Computed values

compound  space group  method  result
tetragonal ScLuSb  P4/nmm, no. 129  r2SCAN+rVV10  maximum plasma frequency over all directions 3.63 eV; intermediate-to-minimum plasma frequency ratio 2.0
monoclinic Hf2NaS4  P2/m, no. 10  r2SCAN+rVV10  maximum plasma frequency over all directions 4.02 eV; difference between the maximum and minimum plasma frequencies 2.98 eV
orthorhombic Pd2B  Pnnm, no. 58  r2SCAN+rVV10  maximum plasma frequency over all directions 7.08 eV; difference between the maximum and minimum plasma frequencies 2.90 eV
hexagonal ZnLi6Si3  P-6m2, no. 187  r2SCAN+rVV10  maximum plasma frequency over all directions 4.06 eV; difference between the maximum and minimum plasma frequencies 3.05 eV
trigonal Pd2BiTe3  P3m1, no. 156  r2SCAN+rVV10  maximum plasma frequency over all directions 5.07 eV; average in-plane plasma frequency 5.07 eV
orthorhombic ordered Sr0.5Ca0.5Ga3  Pmm2, no. 25  r2SCAN+rVV10  maximum plasma frequency over all directions 4.71 eV; difference between the maximum and minimum plasma frequencies 2.97 eV
Li4IrPdPt2  P-6m2  r2SCAN+rVV10  maximum plasma frequency over all directions 8.08 eV; difference between the maximum and minimum plasma frequencies 6.94 eV
bismutohauchecornite (Ni9Bi2S8)  -  r2SCAN+rVV10  maximum plasma frequency over all directions 2.34 eV; difference between the maximum and minimum plasma frequencies 0.31 eV